Simulation summary

B3LYP-D4/C-PCM gives the aqueous oxidation of the Si-H bond of an edge SiH-H group on an H-capped ten-atom silicon cage modelling the Si(100) face, by H2O2 with HF (microsolvated by 3 additional waters, 1 M etchant with its components preassociated, oxidation in a single step) (remark: this method missed its lab check) a Gibbs energy rise at 25 °C (between the two points that set ωB97M-V's barrier) of 134.6 kJ/mol.

B3LYP-D4/C-PCM gives the aqueous cleavage of the Zn-O bond of Zn(OH)(H2O)2-OGa(OH)2(H2O) (a cluster model of an oxide of In, Ga, Zn or Sn, such as IGZO or ITO) by H2O2 (keeping its O-O bond) (3 additional explicit water molecules, 1 M etchant, pathway in which the metal first binds the incoming group) (remark: this method missed its lab check; the metal has fewer neighbors than in many solids, so may react far more easily than its film; the metal may hold too few waters; ωB97M-V's barriers on metals are below measured ones; forms with a further bridge, which can be much lower, were left out) a Gibbs energy rise at 25 °C (between the two points that set ωB97M-V's barrier) of 12.1 kJ/mol.

B3LYP-D4/C-PCM predicts that HF-induced splitting of NbO(OH)2-ONbO(OH)2 (Nb2O5 model cluster) at its Nb–O bond with H3O⁺ as co-reactant under aqueous conditions (route starting with metal binding of the new group, in 1 M pre-associated etchant with 3 extra explicit solvent waters) (remark: this method missed its lab check; the metal has fewer neighbors than in many solids, so may react far more easily than its film; the metal may hold too few waters; ωB97M-V's barriers on metals are below measured ones; forms with a further bridge, which can be much lower, were left out) has a Gibbs energy rise at 25 °C (between the two points that set ωB97M-V's barrier) of 36.5 kJ/mol.

B3LYP-D4/C-PCM predicts that the aqueous cleavage of the Ge-Ge bond of Ge(OGeH3)(GeH3)2-GeH3 (a cluster model of germanium under its native oxide) by HF (3 additional explicit water molecules, 1 M etchant, direct pathway without adduct formation) (remark: this method missed its lab check; ωB97M-V's barriers for Ge and SiGe are far above those from measured etch rates) has a Gibbs energy rise at 25 °C (between the two points that set ωB97M-V's barrier) of 144.0 kJ/mol.

B3LYP-D4/C-PCM gives the SiF3-NHSi(OH)3 + H2O reaction in aqueous solution (Si–N cleavage, silicon nitride cluster model) (extra explicit H2O: 3, medium: pure water, mechanism: associative) (remark: this method missed its lab check; ωB97M-V's Si-N barriers are far below those from measured etch rates) a Gibbs energy rise at 25 °C (between the two points that set ωB97M-V's barrier) of 9.1 kJ/mol.

B3LYP-D4/C-PCM gives the aqueous-phase oxidation of SiH2(GeH3)-GeH3 (a cluster representing SiGe) at the Si-Ge bond by the HO2⁻ ion (microsolvated by 6 additional H2O, c(etchant) = 1 mol/L, oxidation in multiple steps) (remark: this method missed its lab check; ωB97M-V's barriers for Ge and SiGe are far above those from measured etch rates) a Gibbs energy rise at 25 °C (between the two points that set ωB97M-V's barrier) of 64.2 kJ/mol.

B3LYP-D4/C-PCM gives the SiF3-NHSi(NH2)3 + H2O reaction in aqueous solution (Si–N cleavage, silicon nitride cluster model) (extra explicit H2O: 3, medium: pure water, mechanism: associative) (remark: this method missed its lab check; ωB97M-V's Si-N barriers are far below those from measured etch rates) a Gibbs energy rise at 25 °C (between the two points that set ωB97M-V's barrier) of 48.8 kJ/mol.

B3LYP-D4/C-PCM gives the aqueous oxidation of the Si-Si bond of Si(OH)3-SiH(SiH3)2 (a cluster model of silicon) by H2O2 (3 further explicit waters, etchant at 1 mol/L, multistep oxidation) (remark: this method missed its lab check) a Gibbs energy rise at 25 °C (between the two points that set ωB97M-V's barrier) of 88.0 kJ/mol.

B3LYP-D4/C-PCM gives the aqueous-phase oxidation of Si(OH)F2-GeH3 (a cluster representing SiGe) at the Si-Ge bond by the HO2⁻ ion (microsolvated by 3 additional H2O, c(etchant) = 1 mol/L, oxidation in multiple steps) (remark: this method missed its lab check; another of the molecules may react from a side branch more easily; rough, as its top isn't a saddle; ωB97M-V's barriers for Ge and SiGe are far above those from measured etch rates) a Gibbs energy rise at 25 °C (between the two points that set ωB97M-V's barrier) of 49.2 kJ/mol.

B3LYP-D4/C-PCM predicts that the breaking of the Si-N bond of the SiN_x model cluster Si(NH2)3-NHSi(OH)3 by the HF/H3O⁺ pair in water (3 additional explicit water molecules, 1 M preassociated etchant, associative pathway) (remark: this method missed its lab check; probably overstates the barrier, as another protonated group would leave first; ωB97M-V's Si-N barriers are far below those from measured etch rates) has a Gibbs energy rise at 25 °C (between the two points that set ωB97M-V's barrier) of 47.2 kJ/mol.

B3LYP-D4/C-PCM gives the aqueous cleavage of the Si-O bond of Si(OH)2-O in the ring Si(OH)2O(SiH2O) (a cluster model of strained SiO2) by HF with HCl (3 further explicit waters, etchant at 1 mol/L, its parts already together, associative path) (remark: this method missed its lab check) a Gibbs energy rise at 25 °C (between the two points that set ωB97M-V's barrier) of 22.7 kJ/mol.

B3LYP-D4/C-PCM gives the rupture of the Si–O bond of the HSQ model compound SiH(OSiH3)2–OSiH3 by the HF2⁻ anion in aqueous media (microsolvated by 3 extra waters, 1 mol/L etchant, associative route) (remark: this method missed its lab check) a Gibbs energy rise at 25 °C (between the two points that set ωB97M-V's barrier) of 65.8 kJ/mol.